Nb2PdS4Se2 (C2/m); HSE06+D3(BJ) (remark: doubtful: it includes the strain energy of another functional's geometry); enthalpy of formation: -1.0 eV atom⁻¹
Ga3InP3As (Cm); PBE0; calculated largest energy gap near the Fermi level: 2.506 eV; calculated gap between the highest occupied and lowest unoccupied levels: 2.506 eV
Fe6GeSi (P4/mmm), neutral iron on the germanium site (Fe_Ge), 32-atom cell; SCAN+rVV10; near-Fermi-level density of states (DOS, window half-width ≈ 0.4 eV): 0.541 states/eV per atom; spin polarization ratio near the Fermi energy: -25.99 %; total spin moment m_s of the cell: 59.73 μB; highest spin magnetic moment among all atomic sites: 2.768 μB
CuMoO4-III (P-1), Co substituting for Mo, 1 in 4; PBEsol (remark: not the ground state; doubtful: the moment doesn't fit the electron count, so bands are partly filled on this k-mesh); near-Fermi-level density of states (DOS, window half-width ≈ 0.4 eV): 0.428 states/eV per atom; spin polarization ratio near the Fermi energy: -14.15 %; total spin moment m_s of the cell: 2.402 μB; highest spin magnetic moment among all atomic sites: 1.101 μB